Calculated properties

wurtzite ZnO, S–vacancy complex (S_O–V_Zn), charge +1, spin 1/2, about C1 symmetry, nucleus: Zn with 3 O at 1.95 to 1.96 Å and 1 S at 2.42 Å, 2.42 Å from the atom with the most spin by PBEsol on HSE06 geometries (remark: the isotropic part lacks core polarization) => isotropic part of the zinc-67 hyperfine coupling -6.20 MHz, ⁶⁷Zn anisotropic hyperfine constant b (A∥ = a + 2b) 1.26 MHz